Simulation summary

formula & symmetry & case & functional & result \\
\hline
Ra & - & (110) film, about 11 Å thick, with Mo for the outermost Ra & rev-vdW-DF2 & magnetic moment 3.32 μ_B/atom \\
CoNiCu(100) & Imm2, orthorhombic & 4.9 Å slab & PET-OMat-S (machine-learned potential) & surface energy 2.18 J/m^2 \\